ScInS2 [R-3m], Zn on the In site, 1 of 7 replaced by r2SCAN meta-GGA (remark: doubtful: the cell's symmetry or starting geometry may have kept it from a lower structure) -> average bond length at the dopant site (6 nearest neighbors) 3.069 Å
MnHfF6 [R-3], Ta on the Hf site, 1 of 4 replaced by r2SCAN meta-GGA (remark: doubtful) -> average bond length at the dopant site (6 nearest neighbors) 1.984 Å
monoclinic WO3 [P21/c], Sr substituting for W (site 2 of 2), 1 in 8 by r2SCAN meta-GGA -> average bond length at the dopant site (6 nearest neighbors) 2.450 Å, relative change in mean atomic volume 2.929 %
monoclinic Ba2TiO4, Na on the Ba site (6-fold site), 1 of 8 replaced by GGA-PBEsol (remark: doubtful: a label or description may not fit the structure that was computed) -> average bond length at the dopant site (6 nearest neighbors) 2.710 Å
Pb3SnSSe3 [Pmm2], As substituting for Se (site 2 of 3), 1 in 12 by r2SCAN meta-GGA -> average bond length at the dopant site (6 nearest neighbors) 2.974 Å
Ruddlesden-Popper Ba2ZrO4 [I4/mmm], W substituting for Zr, 1 in 5 by r2SCAN meta-GGA (remark: doubtful: the run may have ended in a false, metastable or unconverged electronic or spin state) -> average bond length at the dopant site (6 nearest neighbors) 2.034 Å
Au4InSn5 [C2/m], Ag on the Au site (next to 2 In and 4 Sn), 1 of 20 replaced by GGA-PBEsol (remark: doubtful: the result may have an error that comes from the set-up or the analysis) -> average bond length at the dopant site (6 nearest neighbors) 2.831 Å
InGaZnO4 [R3m], Li on the In site, 1 of 4 replaced by r2SCAN meta-GGA (remark: doubtful: the result may have an error that comes from the set-up or the analysis) -> average bond length at the dopant site (6 nearest neighbors) 2.283 Å
SrBi2ZrO6 [R3], Sb on the Bi site (site 2 of 2), 1 of 8 replaced by HSE06 hybrid DFT (remark: doubtful: the result may have an error that comes from the set-up or the analysis) -> average bond length at the dopant site (6 nearest neighbors) 2.509 Å
Ti2W3C2N3 [P3m1], F substituting for C (next to 6 W), 1 in 8 by r2SCAN meta-GGA (remark: doubtful: the result may have an error that comes from the set-up or the analysis) -> average bond length at the dopant site (6 nearest neighbors) 2.291 Å
HfZr2TiN4 [P3m1], Ru on the Zr site (site 2 of 2), 1 of 8 replaced by r2SCAN meta-GGA (remark: doubtful: a label or description may not fit the structure that was computed) -> average bond length at the dopant site (6 nearest neighbors) 2.334 Å
Hf3Ti4N7 [R-3m], Pb substituting for Hf (site 2 of 2), 16.7% Pb by r2SCAN meta-GGA (remark: doubtful: the cells may differ in a second way, such as a distortion that only some of them made, so their differences needn't come from the stated change) -> average bond length at the dopant site (6 nearest neighbors) 2.914 Å
trigonal BaSi2 [P-3m1], Ta substituting for Ba, 5.56% Ta by r2SCAN meta-GGA -> average bond length at the dopant site (6 nearest neighbors) 2.685 Å, relative change in mean atomic volume -1.788 %
TaMoSe3Te, Ga on the Mo site (next to 3 Se and 3 Te) in a sheet, 1 of 6 replaced by r2SCAN meta-GGA (remark: doubtful: a label or description may not fit the structure that was computed) -> average bond length at the dopant site (6 nearest neighbors) 2.794 Å
InAlTe3 [R3m], Ge on the Al site, 1 of 7 replaced by r2SCAN+rVV10 (remark: doubtful: the cells may differ in a second way, such as a distortion that only some of them made, so their differences needn't come from the stated change) -> average bond length at the dopant site (6 nearest neighbors) 3.008 Å
TaN [P-62m], Cr on the Ta site (6-fold site), doped with 5.56% chromium by r2SCAN meta-GGA (remark: doubtful: the cells may differ in a second way, such as a distortion that only some of them made, so their differences needn't come from the stated change) -> average bond length at the dopant site (6 nearest neighbors) 2.180 Å
SrPt2Cd4 [P4_2/mnm], Pd on the Pt site, 1 of 8 replaced by r2SCAN meta-GGA -> average bond length at the dopant site (6 nearest neighbors) 2.764 Å, relative change in mean atomic volume -0.032 %
In2Bi2Se5 [P-3m1], Ga on the In site, 1 of 14 replaced by rVV10 (remark: doubtful: the cells may differ in a second way, such as a distortion that only some of them made, so their differences needn't come from the stated change) -> average bond length at the dopant site (6 nearest neighbors) 3.074 Å
Pb2STe [Pmc2_1], In on the Pb site (6-fold site), 1 of 16 replaced by r2SCAN meta-GGA (remark: doubtful: the result may have an error that comes from the set-up or the analysis) -> average bond length at the dopant site (6 nearest neighbors) 3.203 Å
NaAgTl2F6 [R3], Si on the Tl site (6-fold site), 1 of 6 replaced by HSE06 hybrid DFT -> average bond length at the dopant site (6 nearest neighbors) 1.701 Å, relative change in mean atomic volume -2.244 %
Sc3In2Ga2N7 [R3m], As on the N site (site 6 of 7), doped with 14.3% arsenic by r2SCAN meta-GGA -> average bond length at the dopant site (6 nearest neighbors) 3.015 Å, relative change in mean atomic volume 19.12 %
Ca2AlO4 [I4/mmm], Cd substituting for Al, 1 in 5 by r2SCAN meta-GGA -> average bond length at the dopant site (6 nearest neighbors) 2.146 Å, relative change in mean atomic volume 4.095 %
CuIn [P6_3/mmc], Ge on the In site, 1 of 12 replaced by r2SCAN meta-GGA (remark: doubtful: a reported test of magnetic order or of stability may not show what is said of it) -> average bond length at the dopant site (6 nearest neighbors) 2.460 Å
delafossite CuInO2 [R-3m], Nb substituting for In, 25% Nb by r2SCAN meta-GGA (remark: doubtful: two programs disagree under PBEsol) -> average bond length at the dopant site (6 nearest neighbors) 2.123 Å, relative change in mean atomic volume 0.578 %
Fr3HCl2 [P-3m1], Ba on the Fr site (next to 3 Cl and 3 H), 1 of 12 replaced by r2SCAN meta-GGA -> average bond length at the dopant site (6 nearest neighbors) 2.900 Å, relative change in mean atomic volume 1.263 %
Mg3WN3 [Cmcm], O on the N site (site 1 of 2), doped with 16.7% oxygen by r2SCAN meta-GGA (remark: doubtful: the result may have an error that comes from the set-up or the analysis) -> average bond length at the dopant site (6 nearest neighbors) 2.205 Å
SrSc2O4 [Fd-3m], Hg on the Sc site, 1 of 8 replaced by r2SCAN meta-GGA -> average bond length at the dopant site (6 nearest neighbors) 2.348 Å, relative change in mean atomic volume 2.270 %
KNbO3 [Pm], Al on the Nb site, 1 of 8 replaced by GGA-PBEsol -> average bond length at the dopant site (6 nearest neighbors) 1.959 Å, relative change in mean atomic volume -2.346 %
Zr3V2C5 [R-3m], Hf substituting for Zr (site 2 of 2), 1 in 12 by r2SCAN meta-GGA -> average bond length at the dopant site (6 nearest neighbors) 2.293 Å
Pd2TlSe3 [P-3m1], Ir on the Pd site (6-fold site), 1 of 12 replaced by r2SCAN meta-GGA -> average bond length at the dopant site (6 nearest neighbors) 2.506 Å
paramontroseite VO2 [Pnma], Pb on the vanadium site, doped with 12.5% lead by r2SCAN meta-GGA -> average bond length at the dopant site (6 nearest neighbors) 2.510 Å, relative change in mean atomic volume 17.61 %
MgPbSn2Te4 [P2/m], Al substituting for Sn (site 1 of 2), 1 in 8 by r2SCAN meta-GGA (remark: doubtful: the k-mesh, or the interpolation on it, may be too coarse) -> average bond length at the dopant site (6 nearest neighbors) 3.189 Å